DFT results

RuIr (space group R3̄m), (112̄0) slab, 5.4 Å thick | PBE (remark: doubtful: it includes the strain energy of another functional's geometry) | surface energy: 3.0 J/m2